Formula, Symmetry, Theory, Atomic volume [Å³/atom]
Ni2Al intermetallic, "C2/m, #12", r²SCAN, 11.2